Calculated properties

Q: What does HISS give for an O vacancy with added OH near the interface of SiO2 on Si0.75Ge0.25(001) strained to Si (0.3 Å into the Si0.75Ge0.25 from interface 1) (remark: one site in one model; shallow levels aren't counted; a lower structure may be missing)?
A: The stable charge state for EF from EV to EC in Si0.75Ge0.25 is 1 e.

Task: estimate the HISS result for a missing oxygen atom with 2 added hydrogen atoms near the interface of HfO2/SiO2 on Si0.75Ge0.25(001) strained to the lattice of Si (2.8 Å inside the amorphous SiO2 layer, measured from interface 1 with the upper (001) face of Si0.75Ge0.25) (remark: one site in one model; shallow levels aren't counted).
Answer: stable charge state for EF from EV to EC in Si0.75Ge0.25 0.00 e